Computed values

compound & space group & functional & remark & E$_{mix}$ (ref. Sn$_2$SiGeO$_8$ and Hf$_2$SiGeO$_8$, both Immm) [meV/atom] \\
\hline
Hf$_3$SnSi$_2$Ge$_2$O$_{16}$ & Pmm2 & vdW-DF-cx & doubtful: it includes the strain energy of another functional's geometry & 4.957 \\
HfSnSiGeO$_8$ & Imm2 & MACE-MPA-0 (machine-learned potential) & - & 5.905 \\